Simulation summary

Crystal  Case  Method  Remark  Nuclear quadrupole coupling constant C_Q of ¹⁷O [MHz]  EFG tensor asymmetry
amorphous In-Ga-Zn oxide (In:Ga:Zn = 2:3:1)  O atom (bonded to 2 Ga and 1 Zn; 2.02 Å from the defect) at interstitial H (charge +1; as a hydroxyl; nearest metals Ga at 2.6 Å, In at 2.7 Å, In at 2.7 Å, Zn at 3.2 Å and Ga at 3.2 Å)  DFT (r2SCAN)  such values missed their lab check; a learned potential made the glass; includes a lasting rearrangement of the glass  3.77  0.73